- SiGe(0001) surface (P$\bar{6}$m2), 12.9 Å slab, dangling bonds saturated with H: SCAN theoretical band gap 0.91 eV [measured: Si0.5Ge0.5 (alloy, amorphous): optical gap = 1.45 eV (film, hydrogenated a-Si,Ge:H, about 50 at.% Ge, glow discharge, Tauc plot)]
- cristobalite silicon(IV) oxide(001) surface (P4$_{1}$2$_{1}$2), 5.3 Å thick layer: PBE0@PBE theoretical band gap 6.12 eV [measured: bulk SiO2 (amorphous, fused silica): band gap = 9.0 eV (298 K)]